Task: estimate the PBEsol on HSE06 geometries result for Ga_{Zr}–Cl_{O} in m-zirconium oxide (charge -1, spin 1/2, on the O site with 3 Zr at a mean 2.09 Å, about C1 symmetry, nucleus: Zr with 7 O at 2.07 to 2.27 Å, 3.18 Å from the atom with the most spin) (remark: hardly checked against measurements for such a metal; this charge is never the stable one; much of the isotropic part may be the PAW potential's error; the isotropic part is numerically unsure by about 3 MHz; the orbital term is left out, and may be large; the isotropic part lacks core polarization).
Answer: ⁹¹Zr isotropic hyperfine coupling constant 23.2 MHz